DFT results

Task: estimate the r2SCAN+rVV10//rev-vdW-DF2 result for CH$_{2}$CHO* + O* → CHCHO* + OH* on Mo(321) (remark: not checked against measurements).
Answer: reaction energy at infinite separation of the adsorbed species 0.32 eV

Task: estimate the r2SCAN+rVV10//rev-vdW-DF2 result for the reaction TiCp2* → Ti(cyclo[CCHCHCHCH])(Cp)* + H* on Si-terminated C54-TiSi2(111) (remark: this method puts whole depositions too far uphill).
Answer: reaction energy at infinite separation of the adsorbed species -0.50 eV

Task: estimate the rev-vdW-DF2//r2SCAN+rVV10 result for the reaction MoCp2H2 → MoH2(C5H5)* + C5H5* (MoCp2H2 = bis(cyclopentadienyl)dihydridomolybdenum) on pristine TiN(100) (1.16 nm² cell) (remark: not checked against measurements).
Answer: reaction energy before product desorption, relative to the separated reactants -1.91 eV

Q: What does HSE06-D3(BJ)//r2SCAN+rVV10 give for the reaction Ru(PhEt)(Et-chd) → Ru(PhEt)* + Et-chd (Ru(PhEt)(Et-chd) = (1-ethyl-1,4-cyclohexadiene)(ethylbenzene)ruthenium) at a full inhibitor layer of acetic acid (bound by AcOH + OH* → C2H3O2* + H2O; 3.4 per nm²), less one molecule per cell, on amorphous SiO2 with 4.1 OH per nm² (1.45 nm² cell) (remark: not checked against measurements; one patch of a glass that a learned potential made; the separated products may be too high; the slab has a lower form)?
A: The net reaction energy with reactants and products at infinite separation is 1.09 eV.

Task: estimate the RPBE//rev-vdW-DF2 result for the reaction CH2C* → CH2* + C* on Mo/Si-terminated tetragonal MoSi2(110) (remark: not checked against measurements).
Answer: reaction energy at infinite separation of the adsorbed species 0.62 eV

Q: What does r2SCAN+rVV10 give for the reaction hexyne → C6H9* + H* (by C-H scission; hexyne = 3-hexyne) on clean Cu(111) (0.88 nm² cell) (remark: not checked against measurements)?
A: The ΔE$_{rxn}$ (separated reactants → adsorbed products, surface annealed) is -1.31 eV.

Task: estimate the rev-vdW-DF2 result for AlFI$_{2}$(ads) → AlI$_{2}$(ads) + F(ads) on Al-terminated Al$_{3}$Ti(110) (remark: this method puts whole depositions too far uphill).
Answer: reaction energy at infinite separation of the adsorbed species 0.35 eV

Q: What does r2SCAN+rVV10//rev-vdW-DF2 give for the dissociation of adsorbed H$_{2}$O into adsorbed OH and H on F-precovered Ir(111) (13.6 F atoms per nm²) (1.03 nm² cell) (remark: not checked against measurements)?
A: The reaction energy at infinite separation of the adsorbed species is 1.42 eV.